DFT results

1. (112)-oriented W2NiB2 surface [Immm]: the study of a molecule's splitting in DFT (r²SCAN, on a path from the gas that only a learned potential relaxed) (remark: on (112)) r2SCAN E_act for surface dissociation of H2S (gas-phase initial state) 0.00 eV
2. (103)-oriented YNi5B2 surface [Immm]: DFT (r2SCAN) (remark: on (103), with the saddle 0.67 eV below the gas) r2SCAN E_act for surface dissociation of H2S (gas-phase initial state) 0.00 eV
3. (110)-oriented ZrPd4Au4 surface [I4/mmm]: DFT (r2SCAN) (remark: on (110), with the saddle 0.19 eV below the gas) r2SCAN E_act for surface dissociation of H2S (gas-phase initial state) 0.00 eV
4. CaPdHg5 [P4/mmm], (112) surface: DFT (r2SCAN) (remark: on (112), S next to Ca, H to Ca and Hg) r2SCAN E_act for surface dissociation of H2S (gas-phase initial state) 0.02 eV, r2SCAN activation energy for dissociation of adsorbed H2S 0.53 eV, DFT-r2SCAN transition-state energy for bond cleavage in H2S 0.02 eV, H2S dissociated-state energy with the fragments next to each other (r2SCAN meta-GGA) -0.63 eV
5. (100)-oriented W2NiP3 surface [C2/m]: the study of a molecule's splitting in DFT (r²SCAN, on a path from the gas that only a learned potential relaxed) (remark: on the Ni4P side of (100)) r2SCAN E_act for surface dissociation of H2S (gas-phase initial state) 0.00 eV
6. TiWNi6 [P4/mmm], (112) surface: DFT (r2SCAN) (remark: on (112), with the saddle 0.82 eV below the gas) r2SCAN E_act for surface dissociation of H2S (gas-phase initial state) 0.00 eV
7. (111)-oriented Mn11Pd21 surface [P4/mmm]: DFT (r2SCAN) (remark: on the MnPd3 side of (111), with the saddle 0.50 eV below the gas) r2SCAN E_act for surface dissociation of H2S (gas-phase initial state) 0.00 eV
8. (111)-oriented GdPd3 surface [Pm-3m]: DFT (r2SCAN) (remark: on (111), with the saddle 0.63 eV below the gas) r2SCAN E_act for surface dissociation of H2S (gas-phase initial state) 0.00 eV
9. (112)-oriented ThPdGa5 surface [P4/mmm]: DFT (r2SCAN) (remark: on (112), with the saddle 0.45 eV below the gas) r2SCAN E_act for surface dissociation of H2S (gas-phase initial state) 0.00 eV
10. (001)-oriented NbWNi6 surface [Pmm2]: the study of a molecule's splitting in DFT (r²SCAN, on a path from the gas that only a learned potential relaxed) (remark: on the second side of (001)) r2SCAN E_act for surface dissociation of H2S (gas-phase initial state) 0.00 eV
11. (114)-oriented Pd7In surface [I4/mmm]: DFT (r2SCAN) (remark: on (114), with the saddle 0.81 eV below the gas) r2SCAN E_act for surface dissociation of H2S (gas-phase initial state) 0.00 eV
12. (001)-oriented YPd6Cd5 surface [P2/m]: DFT (r2SCAN) (remark: on (001), with the saddle 0.04 eV below the gas) r2SCAN E_act for surface dissociation of H2S (gas-phase initial state) 0.00 eV
13. La3Pt4Al4 [Immm], (011) surface: the study of a molecule's splitting in DFT (r²SCAN, on a path from the gas that only a learned potential relaxed) (remark: on (011)) r2SCAN E_act for surface dissociation of H2S (gas-phase initial state) 0.00 eV
14. (001)-oriented Pd6AgHg5 surface [P2/m]: DFT (r2SCAN) (remark: on (001), with the saddle 0.08 eV below the gas) r2SCAN E_act for surface dissociation of H2S (gas-phase initial state) 0.00 eV
15. (10-10)-oriented Zr6PtBi2 surface [P-62m]: the study of a molecule's splitting in DFT (r²SCAN, on a path from the gas that only a learned potential relaxed) (remark: on (10−10)) r2SCAN E_act for surface dissociation of H2S (gas-phase initial state) 0.00 eV
16. (112)-oriented LaNiIn4 surface [Cmcm]: DFT (r2SCAN) (remark: on (112), with the saddle 0.59 eV below the gas) r2SCAN E_act for surface dissociation of H2S (gas-phase initial state) 0.00 eV